Q: What does r2SCAN give for the (10-12) surface of Y2Zn2Te (space group P-6m2)?
A: The surface energy γ is 0.96 J m-2.

Task: estimate the r2SCAN result for the (111) facet of cubic Na₆CoF₈ (space group Fm3̄m, cubic).
Answer: surface energy γ 0.82 J m-2

Q: What does r2SCAN give for the (311) facet of spinel ZnGa₂O₄ (space group Fd3̄m, cubic) (remark: may be polar)?
A: The surface energy γ is 1.56 J m-2.

Task: estimate the r2SCAN result for the (301) surface of InVO4 (space group I41/amd).
Answer: surface energy γ 0.74 J m-2

Task: estimate the r2SCAN result for the (101) facet of CrB-type ScSi.
Answer: surface energy γ 1.32 J m-2

Task: estimate the r2SCAN result for the (101̄) facet of triclinic Ba₁₇Cr₁₂SnS₃₆ (space group P1, triclinic) (remark: may be polar).
Answer: surface energy γ 0.62 J m-2

Task: estimate the r2SCAN result for the (111) facet of cubic HfTiW₄ (space group F4̄3m, cubic).
Answer: surface energy γ 3.31 J m-2

Q: What does r2SCAN give for the (111) facet of cubic Nb₃Al₃C (space group Fd3̄m, cubic)?
A: The surface energy γ is 2.05 J m-2.

Task: estimate the r2SCAN result for the (131) facet of orthorhombic Re₃Fe₁₃ (space group Amm2, orthorhombic).
Answer: surface energy γ 2.90 J m-2

Q: What does r2SCAN give for the (203̄) facet of triclinic Mg₁₆Sn₈Ge₈SbP₃₁ (space group P1, triclinic)?
A: The surface energy γ is 0.81 J m-2.

Q: What does r2SCAN give for the (211) facet of orthorhombic ScNiRu (space group Imma, orthorhombic) (spin-paired calculation)?
A: The surface energy γ is 2.17 J m-2.

Task: estimate the r2SCAN result for the (011) surface of Na2ZnGeO4 (space group Pc) (remark: may be polar).
Answer: surface energy γ 0.78 J m-2

Task: estimate the r2SCAN result for the (20-3) surface of Sc2Hf3N4 (space group C2/m).
Answer: surface energy γ 1.61 J m-2

Q: What does r2SCAN give for the (001) facet of tetragonal ScPtCu₂ (space group P4/mmm, tetragonal) (remark: perhaps lowered by a distortion)?
A: The surface energy γ is 1.26 J m-2.

Q: What does r2SCAN give for the (112̄2) facet of hexagonal ScHf₃Zr₂ (space group P6̄2m, hexagonal)?
A: The surface energy γ is 1.94 J m-2.

Task: estimate the r2SCAN result for the (11-26) surface of HoSc2Fe9 (space group R-3m).
Answer: surface energy γ 1.99 J m-2

Q: What does r2SCAN give for the (111) facet of full-Heusler Pd₂TiSn?
A: The surface energy γ is 1.37 J m-2.

Q: What does r2SCAN give for the (203̄) facet of triclinic Sr₈LaZr₇O₂₄ (space group P1̄, triclinic)?
A: The surface energy γ is 1.10 J m-2.

Q: What does r2SCAN give for the (100) facet of rocksalt CaTe (space group Fm3̄m, cubic)?
A: The surface energy γ is 0.35 J m-2.

Task: estimate the r2SCAN result for the (213̄1) facet of hexagonal Mg₆GaSn₂ (space group P6̄2m, hexagonal).
Answer: surface energy γ 0.72 J m-2

Task: estimate the r2SCAN result for the (001) facet of triclinic Ba₂PbO₃ (space group P1̄, triclinic).
Answer: surface energy γ 0.26 J m-2

Task: estimate the r2SCAN result for the (201) facet of triclinic Y₈Sc₇InO₂₄ (space group P1̄, triclinic).
Answer: surface energy γ 1.39 J m-2

Task: estimate the r2SCAN result for the (022̄1) facet of rhombohedral Ca₂YSbO₆ (space group R3̄, rhombohedral) (remark: may be polar).
Answer: surface energy γ 1.50 J m-2

Q: What does r2SCAN give for the (001) facet of monoclinic CoNi₃Si₄ (space group P2₁/m, monoclinic) (spin-paired calculation)?
A: The surface energy γ is 1.94 J m-2.